Calculated properties

Formula & Space group & Method & Remark & Magnetic moment per atom [Bohr magnetons per atom] \\
\hline
TiBaO₃ & P1̄ & HSEsol & - & 0.00 \\
Bi₃Ba₇KSe₃ & R3 & DFT (r2SCAN) & - & 0.00 \\
Pd₂OsTi₂ & I4/mmm & DFT (r2SCAN) & - & 0.00 \\
TiGe₆NbMoF₂₄ & P1̄ & r2SCAN+U+rVV10 & the magnetic order is undecided & 0.09 \\